First-principles data

SrZn2AlSi (I4mm), neutral Sr vacancy, 25-atom cell; r²SCAN; average outward movement of the atoms coordinating the defect site -0.032 Å; maximum atomic displacement in the host lattice 0.145 Å
NaLi2InF6 (R3), neutral Li-on-Na antisite, 40-atom cell; r²SCAN; average outward movement of the atoms coordinating the defect site -0.116 Å; maximum atomic displacement in the host lattice 0.161 Å
Au7GaSn2Sb2 (I4/mmm), neutral Sn-on-Au antisite (12-fold site), 24-atom cell; r²SCAN; average outward movement of the atoms coordinating the defect site 0.045 Å; maximum atomic displacement in the host lattice 0.110 Å
YGeBi (Cmcm, no. 63), neutral Y-on-Bi antisite defect, 30-atom supercell; r²SCAN; average outward movement of the atoms coordinating the defect site 0.014 Å; maximum atomic displacement in the host lattice 0.327 Å
PtV2Se6 (C2/m, no. 12), neutral Se vacancy (next to 3 V), 27-atom supercell; r2SCAN+D3(BJ); average outward movement of the atoms coordinating the defect site 0.459 Å; maximum atomic displacement in the host lattice 0.757 Å
In6NPAs4 (Pm), neutral In vacancy (site 1 of 6), 24-atom cell; r²SCAN; average outward movement of the atoms coordinating the defect site -0.190 Å; maximum atomic displacement in the host lattice 1.174 Å
CsRbS2 (Imm2), neutral Rb vacancy, 32-atom cell; r²SCAN; average outward movement of the atoms coordinating the defect site 0.324 Å; maximum atomic displacement in the host lattice 0.435 Å
W2Cr2CN3 (P-6m2), neutral C vacancy, 32-atom cell; r²SCAN; average outward movement of the atoms coordinating the defect site 0.044 Å; maximum atomic displacement in the host lattice 0.162 Å
Sr2AuIn7 (P4mm, no. 99), neutral In-on-Sr antisite defect (next to 4 Au and 12 In), 30-atom supercell; r²SCAN; average outward movement of the atoms coordinating the defect site -0.047 Å; maximum atomic displacement in the host lattice 1.940 Å
Sc2GaAl2N5 (R3m, no. 160), neutral N vacancy (site 4 of 5), 40-atom supercell; r²SCAN; average outward movement of the atoms coordinating the defect site 0.057 Å; maximum atomic displacement in the host lattice 0.077 Å
Ba8Pt3Pd2 (C2/m, no. 12), neutral Pd-on-Pt antisite defect (site 2 of 2), 26-atom supercell; r²SCAN; average outward movement of the atoms coordinating the defect site 0.034 Å; maximum atomic displacement in the host lattice 0.038 Å
Pd9CuIn2 (P4/mmm, no. 123), neutral Pd vacancy (site 4 of 4), 24-atom supercell; r²SCAN; average outward movement of the atoms coordinating the defect site -0.042 Å; maximum atomic displacement in the host lattice 0.144 Å
MgCdZnO3 (P63mc), neutral Cd vacancy, 48-atom cell; r²SCAN; average outward movement of the atoms coordinating the defect site 0.097 Å; maximum atomic displacement in the host lattice 0.294 Å
Ga2SeS (R-3m, no. 166), neutral Ga vacancy (next to 1 Ga and 3 Se), 32-atom supercell; r2SCAN+D3(BJ); average outward movement of the atoms coordinating the defect site -0.619 Å; maximum atomic displacement in the host lattice 1.171 Å
Ti3WMo2B4 (Amm2), neutral Mo vacancy, 30-atom cell; r²SCAN; average outward movement of the atoms coordinating the defect site 0.036 Å; maximum atomic displacement in the host lattice 0.106 Å
Mg2HfTiN4 (P2/m, no. 10), neutral Mg vacancy (site 1 of 2), 32-atom supercell; r²SCAN; average outward movement of the atoms coordinating the defect site 0.098 Å; maximum atomic displacement in the host lattice 0.099 Å
CaZnGe (P-6m2), neutral Ca vacancy (site 1 of 2), 36-atom cell; r²SCAN; average outward movement of the atoms coordinating the defect site -0.013 Å; maximum atomic displacement in the host lattice 0.099 Å
MgZnGa4O8 (C2/m), neutral Ga vacancy (4-fold site), 28-atom cell; r²SCAN; average outward movement of the atoms coordinating the defect site 0.162 Å; maximum atomic displacement in the host lattice 0.204 Å
Ge6S3SeTe2 (Pm, no. 6), neutral Ge vacancy (site 5 of 6), 24-atom supercell; PBEsol; average outward movement of the atoms coordinating the defect site 0.037 Å; maximum atomic displacement in the host lattice 0.407 Å
Ba3Zr2TaO9 (P-3m1, no. 164), neutral O vacancy (next to 2 Zr), 30-atom supercell; r²SCAN; average outward movement of the atoms coordinating the defect site 0.010 Å; maximum atomic displacement in the host lattice 0.028 Å
HfTi2SiO8 (P2), neutral Ti vacancy (site 1 of 2), 24-atom cell; r²SCAN; average outward movement of the atoms coordinating the defect site 0.119 Å; maximum atomic displacement in the host lattice 0.289 Å
Co5Se8 (I-4m2, no. 119), neutral Se vacancy (3-fold site), 26-atom supercell; r²SCAN; average outward movement of the atoms coordinating the defect site 0.175 Å; maximum atomic displacement in the host lattice 0.202 Å
Fe6Ga2B (P31m), neutral Fe-on-Ga antisite, 27-atom cell; r²SCAN; average outward movement of the atoms coordinating the defect site -0.004 Å; maximum atomic displacement in the host lattice 0.092 Å
BaAgCuSb2 (P4/nmm, no. 129), neutral Sb vacancy (5-fold site), 30-atom supercell; r²SCAN; average outward movement of the atoms coordinating the defect site -0.120 Å; maximum atomic displacement in the host lattice 0.354 Å